Crystal; Symmetry; Functional; Result
CuSeO3; P21/m, No. 11; r2SCAN+rVV10; elastic constant (C46) -9.7 GPa
SnPdSr; Pnma, No. 62; DFT-r2SCAN; "elastic constant (C11) 97.1 GPa; elastic constant (C12) 28.4 GPa; elastic constant (C13) 53.9 GPa; elastic constant (C22) 106 GPa; elastic constant (C23) 58.5 GPa; elastic constant (C33) 88.2 GPa"
Ag4Pt; C2/m, No. 12; DFT-r2SCAN; elastic constant (C46) 12.6 GPa
Rh2YP; Cmcm, No. 63; DFT-r2SCAN; "elastic constant (C44) 68.1 GPa; elastic constant (C55) 108 GPa; elastic constant (C66) 48.4 GPa"
double perovskite IrMgNd2O6; -; DFT-r2SCAN; "elastic constant (C44) 90.2 GPa; elastic constant (C55) 56.7 GPa; elastic constant (C66) 90.2 GPa; elastic constant (C15) -9.5 GPa; elastic constant (C25) -6.7 GPa; elastic constant (C35) 13.8 GPa"
RuAg6F12; R-3, No. 148; DFT-r2SCAN; elastic constant (C15) -1.0 GPa
Zr2Hf3P2; C2/m, No. 12; DFT-r2SCAN; elastic constant (C46) 7.4 GPa
Ga2AgMgSr; Imm2, No. 44; DFT-r2SCAN; "elastic constant (C11) 98.5 GPa; elastic constant (C12) 22.4 GPa; elastic constant (C13) 35.9 GPa; elastic constant (C22) 93.1 GPa; elastic constant (C23) 44.7 GPa; elastic constant (C33) 83.6 GPa"